{"formula": "orthorhombic Ta₅NbN₆", "sg": "#25", "case": "V_N× center (site 3 of 4), supercell size: 24 atoms", "xc": "PBEsol", "electronic DOS in a window of about ±0.4 eV centered on the Fermi energy [states/eV per atom]": 0.256}
{"formula": "trigonal Pt₃TeSe₅", "sg": "#157", "case": "Fe_Pt center, substituted fraction x = 1/9", "xc": "GFN1-xTB (tight binding)", "electronic DOS in a window of about ±0.4 eV centered on the Fermi energy [states/eV per atom]": 0.374}